Simulation summary

When an O atom (of a hydroxyl; neighbours Ga at 1.97 Å (which has 5 O), Ga at 2.09 Å (5 O), Zn at 2.35 Å (5 O); H at 0.971 Å; 0.97 Å from the defect) at interstitial H (charge -1; as a hydroxyl; nearest metals Ga at 2.5 Å, Ga at 2.5 Å, Ga at 2.8 Å, Ga at 2.9 Å and In at 3.0 Å) in InGaZnO4 in the amorphous state is calculated with r²SCAN (remark: not checked against measurements; a learned potential made the glass; metals trap two of the electrons, and in HSE06 such forms are almost never as stable as charge +1; includes a lasting rearrangement of the glass; without the cell's charged background, about 0.2 eV higher per unit of positive charge; with the core hole its sign may differ), the O 1s binding energy shift without final-state effects, relative to the O average in the defect-free film is 0.46 eV and the initial-state O 1s core-level binding energy shift relative to the same atom in the defect-free structure is 0.80 eV. When Al(Me-amd)Cl adsorbed on Al-terminated RuAl(100) (Me-amd: N,N'-dimethylacetamidinate) is calculated with rev-vdW-DF2, the q_Bader(ads) is -1.94 e, the ΔWF on adsorption, 1.07 nm² per adsorbate is 0.79 eV and the maximum harmonic vibrational wavenumber of the adsorbate is 2998 cm⁻¹. When an intermediate complex in the ligand exchange InF3 + Al(CH3)2Cl → InClF2 + Al(CH3)2F in the gas phase (S = 0, new bonds formed and old bonds not yet broken) is calculated with ωB97X-D3(BJ), the aluminum–fluorine distance for the bond that the reaction forms is 1.80 Å and the Al-F Mayer bond order (bond formed by the reaction) is 0.65. When the band of the C-C stretch of CH bonded to two C (mixed with the skeletal bend at CH bonded to two C; bend of CH bonded to two C; the 4th highest in wavenumber of 4 such; one mode per cell) at the reacting site after the step O-H* + SiPh(OMe)3 → O-SiPh(OMe)2* + MeOH on amorphous SiO2 slab bearing 4.1 OH per square nanometer of surface (slab model with a cell area of 1.5 nm²) is calculated with rev-vdW-DF2 (remark: not checked against measurements; one small patch, and a learned potential made the glass; the product may have lower forms), the integrated IR absorption intensity per cell, polarised along the surface normal is 3.8 km/mol.